DFT results

Formula, Space group, Method, Density of states within about 0.2 eV of the Fermi level [states/eV per atom]
intermetallic IrCu4Al2, "R-3m, no. 166", HSEsol, 0.268